First-principles data

Task: estimate the PBEsol result for Se at the Σ9 symmetric tilt grain boundary with [1-10] tilt axis and (221) habit plane in fcc Cu (areal solute density 1/0.77 nm⁻²) (remark: the same calculation in r2SCAN missed its lab check).
Answer: segregation energy from a substitutional site in bulk Cu (negative if bound) (most stable site) -0.56 eV